Calculated properties

LiTlCl$_4$ (lithium thallium chloride) (space group C2/m) by PET-OMat-S+D3(BJ) (machine-learned potential) → mean atomic volume 23.9 A^3/atom
CsTmO2 (space group R-3m) by HSE06 hybrid DFT → density of states N(E) averaged over approximately E$_F$ ± 0.4 eV 0.591 states/eV per atom, spin polarization P close to the Fermi level -100 %, highest spin magnetic moment among all atomic sites 1.943 μB
Ti6AgAu (space group F4132), 2 + 2 superlattice by PET-OMAD-S (machine-learned potential) → mean atomic volume 16.1 A^3/atom
Ir$_3$PtCoNi intermetallic (space group Pm), 1/1 superlattice by DFT (PBEsol) → density ρ 18.53 g/cc, average nearest-neighbor distance 2.560 Å, a 4.648 Å, unit cell dimension b 2.685 Å, lattice parameter c 12.78 Å, ∠(a, c) of the conventional cell 90.06 deg
ZrSnO4 (space group P-4m2), 1 + 1 superlattice by HSE06 hybrid DFT → theoretical E$_g$ 3.47 eV
MnCo intermetallic (space group Cmcm) by r2SCAN meta-GGA (remark: doubtful: a missing or small moment may come from starting with too little spin, or none) → enthalpy of formation 0.42 eV atom⁻¹
Mn (space group Im-3m) by SCAN → theoretical E$_g$ 0.00 eV [measured: Mn (β, P4132): band gap = 0 eV (metallic, no gap)]
SrCaNb2O6 (space group P4/mmm), 1 + 1 superlattice by DFT (PBEsol) → enthalpy of formation -2.87 eV atom⁻¹
PdAu intermetallic (space group Pm$\bar{3}$m), 1/1 superlattice by DFT (PBEsol) (remark: doubtful: the average over energy may be far from the value at the Fermi level itself, and can even change the other way) → density of states N(E) averaged over approximately E$_F$ ± 0.4 eV 0.836 states/eV per atom
BSe, sheet, two layers, parallel, Se over Se by HISS → VBM depth below vacuum 6.42 eV
Zr3Au2In (space group P4/mmm) by AM05 (remark: doubtful: it includes the strain energy of another functional's geometry) → enthalpy of formation -0.48 eV atom⁻¹
CsKGa$_2$Pb$_2$ intermetallic (space group P4mm) by r2SCAN meta-GGA → mean atomic volume 35.4 A^3/atom
lautite (CuAsS) by DFT (PBEsol) → density of states N(E) averaged over approximately E$_F$ ± 0.4 eV 0.108 states/eV per atom
CoNiInSb (cobalt nickel indium antimonide) (space group Pmn2$_1$) by r2SCAN meta-GGA → density of states N(E) averaged over approximately E$_F$ ± 0.4 eV 0.629 states/eV per atom
BaSrCd$_2$Bi$_2$H$_2$ (space group P4mm), 1/1 superlattice by PET-OMAD-S (machine-learned potential) → enthalpy of formation -0.51 eV atom⁻¹
Fe$_2$SiSe (space group Cmcm) by DFT (PBEsol) → enthalpy of formation -0.19 eV atom⁻¹